First-principles data

Mg2 Pd8 Zn1 [Cmmm, #65], Li_Mg center, substituted fraction x = 1/6 by PBEsol+DMFT -> largest lasting moment of a d shell in the paramagnet 0.070 μB, largest instantaneous moment of a d shell 0.558 μB
YPd9In2 [P4/mmm], neutral Pd vacancy (site 2 of 4), 24-atom cell by r2SCAN -> mean outward shift of the defect site's first shell of neighbours -0.030 Å, largest shift of a host atom 0.056 Å
monoclinic indium niobate, P_O center (next to 1 Nb), substituted fraction x = 1/16 by DD-RSH-CAM -> calculated widest gap near the Fermi level 2.835 eV, calculated gap between filled and empty levels 2.835 eV, net spin moment of the cell 1 μB, largest spin moment on one atom 0.502 μB
Ag1 Pt4 Zn5 [P4/mmm, #123] by r2SCAN -> energy of formation -0.51 eV/atom
TaIr2Ga, (100) film, about 8 Å thick ({110} on the underlying tetragonal axes), with Si for the outermost Ga by PBEsol -> work function 4.99 eV
MgCN2 (magnesium cyanamide) [R-3m, #166] by HSEsol -> calculated widest gap near the Fermi level 5.094 eV, calculated gap between filled and empty levels 5.094 eV
MgSnGe2O6 [R3] by PBEsol -> hole mass (harmonic mean over directions) 0.832 m_e
(11-20) Cs1 F6 Fe1 Ga1 surface [P312, #149], 8.1 Å thin film by HISS -> ionization energy 7.03 eV
Ni2In2Bi [P3m1] by HSE06 -> calculated band gap 0.00 eV
In7 Sn2 [P-31m, #162], Sb_Sn center, substituted fraction x = 1/6 by PBEsol -> density of states within about 0.4 eV of the Fermi level 0.482 states/eV per atom
Ba1 F12 V2 [P1, #1], atomically thin sheet, 2-layer by HSE06+D3(BJ) -> electron affinity 6.60 eV
(110) Mo1 Si2 Ta3 surface [Fmm2, #42], 8.7 Å thin film by rev-vdW-DF2 -> work function 4.27 eV